Simulation summary

Task: estimate the PBE result for ordered Sn₀.₅Si₀.₅O₂ in I4̄.
Answer: electron band mass 0.62 mₑ

Task: estimate the HSE06@PBE result for PbCd2ZnSe4 in P3m1 (at 3 GPa).
Answer: computed energy band gap 1.77 eV

Q: What does PBE give for ordered Ga₀.₇₅Al₀.₂₅N in Cm ((100)-plane biaxial strain: +3%)?
A: The volume is 12.0 Å3/atom.

Q: What does AM05 give for Mn₆Zn₂BN in P4/mmm?
A: The net magnetic moment μ is 1.40 μ_B/atom.

Task: estimate the PBEsol result for Al₂O₃ (alumina) in R3̄ ((0001)-plane biaxial strain: -4.5%).
Answer: average electronic part of the relative permittivity 3.122, zero-frequency electronic refractive index (directional average) 1.767 and double refraction (n_e − n_o) -0.007
Measurements on unstrained Al2O3 (R-3c) find an electronic permittivity of 3.1 (single crystal, 300 K). Measurements on unstrained Al2O3 (corundum, R-3c) find a size of the birefringence of 0.008 (single crystal, visible). Measurements on unstrained Al2O3 (sapphire, R-3c) find a refractive index of 1.76 (birefringent).

Q: What does PBEsol give for Fe (iron) in I4/mmm?
A: The D(E) averaged from about 0.4 eV below to about 0.4 eV above E_F is 1.328 states/eV per atom and the largest local magnetic moment (spin contribution) is 1.258 μB.
In experiments on Fe (fcc, Fm-3m), the ordered moment is 0.7 μB (for Fe, metastable fcc phase).

Q: What does PET-OMat-S (machine-learned potential) give for FeCu₃Co₄Mn₄Ni₄ in I4mm (under 5 GPa)?
A: The volume is 11.3 Å3/atom.

Task: estimate the PBEsol result for V₂InC in P6₃/mmc ((0001) biaxial strain, ε_∥ = +3%, ε_⊥ = 0).
Answer: D(E) averaged from about 0.2 eV below to about 0.2 eV above E_F 0.812 states/eV per atom, E_strain 26.68 meV/atom and direction-averaged in-plane stress σ_ip (positive for tension) 9.512 GPa